MACE-MPA-0 (machine-learned potential) predicts that CoCr<sub>8</sub> (space group #139) has a lowest optical phonon at the zone centre (negative if imaginary) of 132.1 cm⁻¹.